When PdRbCsH2 (space group Cmcm) is calculated with PBEsol, the S-wave velocity of the polycrystalline material is 1.192 km s⁻¹ and the Debye temperature from elastic wave velocities is 137.2 K.
We ran PET-OMat-S (machine-learned potential) on Mg4RbCs3P4 (space group I4mm) and found that its S-wave velocity of the polycrystalline material is 2.267 km s⁻¹ and its Debye temperature from elastic wave velocities is 240.7 K.
When Ta2NbMo3Co15Pt3 (space group P1) is calculated with PET-OMat-S (machine-learned potential), the S-wave velocity of the polycrystalline material is 3.108 km s⁻¹ and the Debye temperature from elastic wave velocities is 444.6 K.
When LiCsTeBr5Cl (space group P1) is calculated with PBEsol, the S-wave velocity of the polycrystalline material is 1.126 km s⁻¹ and the Debye temperature from elastic wave velocities is 113.1 K.
We ran MACE-MPA-0 (machine-learned potential) on Ti3ZrGe2 (space group Fmm2) and found that its S-wave velocity of the polycrystalline material is 3.289 km s⁻¹ and its Debye temperature from elastic wave velocities is 424.0 K.
We ran MACE-MPA-0 (machine-learned potential) on Sc8Te3Se9 (space group C2) and found that its S-wave velocity of the polycrystalline material is 2.529 km s⁻¹ and its Debye temperature from elastic wave velocities is 280.4 K.
When Pd5CoFe4Ni4 (space group Pm) is calculated with EAM (force field), the S-wave velocity of the polycrystalline material is 2.287 km s⁻¹ and the Debye temperature from elastic wave velocities is 328.1 K.
When La8AsP3Se4 (space group C2) is calculated with PET-OMAD-S (machine-learned potential), the S-wave velocity of the polycrystalline material is 1.971 km s⁻¹ and the Debye temperature from elastic wave velocities is 218.4 K.
When Tl3K2RbI6 (space group C2/m) is calculated with r2SCAN, the S-wave velocity of the polycrystalline material is 1.145 km s⁻¹ and the Debye temperature from elastic wave velocities is 106.9 K.
We ran PET-MAD-S 1.6 (machine-learned potential) on PbGeSi14C4 (space group P1) and found that its S-wave velocity of the polycrystalline material is 4.424 km s⁻¹ and its Debye temperature from elastic wave velocities is 570.9 K.
When GaAlIn2Se6 (space group P1) is calculated with PET-OMat-S (machine-learned potential), the S-wave velocity of the polycrystalline material is 1.744 km s⁻¹ and the Debye temperature from elastic wave velocities is 188.3 K.
When IrCo2Cr9 (space group Immm) is calculated with MACE-MPA-0 (machine-learned potential), the S-wave velocity of the polycrystalline material is 3.238 km s⁻¹ and the Debye temperature from elastic wave velocities is 470.6 K.
We ran PBEsol on Cs2CaZn2Se4 (space group C2/m) and found that its S-wave velocity of the polycrystalline material is 1.883 km s⁻¹ and its Debye temperature from elastic wave velocities is 203.2 K.
We ran PBEsol on Fe3Pt2Ni5 (space group P4/mmm) and found that its S-wave velocity of the polycrystalline material is 2.830 km s⁻¹ and its Debye temperature from elastic wave velocities is 414.8 K.
When Mg2TeS (space group Cmmm) is calculated with r2SCAN (remark: doubtful: two programs disagree under PBEsol), the S-wave velocity of the polycrystalline material is 2.102 km s⁻¹ and the Debye temperature from elastic wave velocities is 229.8 K.
When Zn2MnNbO6 (space group P1) is calculated with r2SCAN, the S-wave velocity of the polycrystalline material is 3.573 km s⁻¹ and the Debye temperature from elastic wave velocities is 539.8 K.
When Ga5AlHf2 (space group Cmmm) is calculated with MACE-MPA-0 (machine-learned potential), the S-wave velocity of the polycrystalline material is 2.907 km s⁻¹ and the Debye temperature from elastic wave velocities is 372.4 K.
We ran PET-OMat-S (machine-learned potential) on Co4NiPtAl6 (space group C2/m) and found that its S-wave velocity of the polycrystalline material is 2.870 km s⁻¹ and its Debye temperature from elastic wave velocities is 415.5 K.
When Ni4YLa3O10 (space group Pm) is calculated with PBEsol, the S-wave velocity of the polycrystalline material is 3.008 km s⁻¹ and the Debye temperature from elastic wave velocities is 432.8 K.
When PbBiAsO5 (space group P-1) is calculated with PBEsol, the S-wave velocity of the polycrystalline material is 1.708 km s⁻¹ and the Debye temperature from elastic wave velocities is 223.5 K.
We ran MACE-MPA-0 (machine-learned potential) on GaAl3Ni10Mn2 (space group Amm2) and found that its S-wave velocity of the polycrystalline material is 2.859 km s⁻¹ and its Debye temperature from elastic wave velocities is 418.8 K.
When In4Au4Te3Se5 (space group P1) is calculated with MACE-MPA-0+D3(BJ) (machine-learned potential), the S-wave velocity of the polycrystalline material is 1.195 km s⁻¹ and the Debye temperature from elastic wave velocities is 128.5 K.
We ran MACE-MPA-0 (machine-learned potential) on Cd8Se3STe4 (space group Pm) and found that its S-wave velocity of the polycrystalline material is 1.567 km s⁻¹ and its Debye temperature from elastic wave velocities is 163.5 K.
When Sc8FeRu3Pd4 (space group I4/mmm) is calculated with SevenNet-0 (machine-learned potential), the S-wave velocity of the polycrystalline material is 1.560 km s⁻¹ and the Debye temperature from elastic wave velocities is 205.0 K.